Calculated properties

compound	symmetry	system	functional	remark	result
Cu	#225	constant hydrostatic P = 8 GPa, tension ∥ [111], other σ_ij relaxed, σ and ε referenced to the state under P alone	r2SCAN meta-GGA	past the first instability in r2SCAN	enthalpy change ΔH at a tensile strain of 27.5% 403.4 meV per atom; enthalpy change ΔH at a tensile strain of 30% 452.3 meV per atom
Ge	#227	(111)[11-2] shear at a constant hydrostatic pressure of 4 GPa, other stress components relaxed, stress and strain relative to the hydrostatic state	r2SCAN meta-GGA	-	strain enthalpy at 1.4% shear strain 0.6 meV per atom; strain enthalpy at 3.5% shear strain 4.0 meV per atom; strain enthalpy at 7% shear strain 15.3 meV per atom; strain enthalpy at 10.5% shear strain 32.9 meV per atom; strain enthalpy at 14% shear strain 55.4 meV per atom; strain enthalpy at 17.5% shear strain 81.2 meV per atom
Al	Fm-3m	under a constant hydrostatic tension of 2 GPa, in tension along [100], other stresses relaxed, stress and strain counted from the hydrostatic state	r2SCAN meta-GGA	-	enthalpy change ΔH at a tensile strain of 15% 82.0 meV per atom; enthalpy change ΔH at a tensile strain of 17.5% 106.7 meV per atom
Si	#227	tensile axis [111], superimposed isotropic tension held at 2 GPa, remaining stresses relaxed, with the hydrostatically expanded crystal as the stress and strain reference	r2SCAN meta-GGA	-	enthalpy change ΔH at a tensile strain of 15% 211.5 meV per atom; enthalpy change ΔH at a tensile strain of 17.5% 271.0 meV per atom; enthalpy change ΔH at a tensile strain of 20% 330.4 meV per atom
C	#227	constant hydrostatic P = 4 GPa, tension ∥ [100], other σ_ij relaxed, σ and ε referenced to the state under P alone	r2SCAN meta-GGA	-	enthalpy change ΔH at a tensile strain of 30% 1346.1 meV per atom
Ir	Fm-3m	under a constant hydrostatic pressure of 8 GPa, in tension along [111], other stresses relaxed, stress and strain counted from the hydrostatic state	r2SCAN meta-GGA	-	enthalpy change ΔH at a tensile strain of 1% 3.1 meV per atom; enthalpy change ΔH at a tensile strain of 2.5% 18.6 meV per atom; enthalpy change ΔH at a tensile strain of 5% 69.3 meV per atom; enthalpy change ΔH at a tensile strain of 7.5% 145.5 meV per atom
NiAl	#221	constant hydrostatic P = 4 GPa, tension ∥ [100], other σ_ij relaxed, σ and ε referenced to the state under P alone	r2SCAN meta-GGA	-	enthalpy change ΔH at a tensile strain of 30% 187.8 meV per atom; enthalpy change ΔH at a tensile strain of 32.5% 221.3 meV per atom; enthalpy change ΔH at a tensile strain of 35% 259.9 meV per atom; enthalpy change ΔH at a tensile strain of 37.5% 303.6 meV per atom
GaAs	#216	constant hydrostatic P = 8 GPa, tension ∥ [100], other σ_ij relaxed, σ and ε referenced to the state under P alone	r2SCAN meta-GGA	-	enthalpy change ΔH at a tensile strain of 15% 146.1 meV per atom; enthalpy change ΔH at a tensile strain of 17.5% 199.1 meV per atom; enthalpy change ΔH at a tensile strain of 20% 259.1 meV per atom; enthalpy change ΔH at a tensile strain of 22.5% 324.9 meV per atom; enthalpy change ΔH at a tensile strain of 25% 394.3 meV per atom